Calculated properties

| compound | system | theory | remark | quadrupole coupling eQVzz/h of ⁶³Cu [MHz] |
|---|---|---|---|---|
| beta-CSi | Cu dopant on a Si site (Cu_Si), 3C polytype, charge -2, spin 1/2, about C1 symmetry, nucleus: Cu with 4 C at 2.01 to 2.04 Å, part of the defect and with the most spin | PBEsol on HSE06 geometries | not checked against measurements | 10.7 |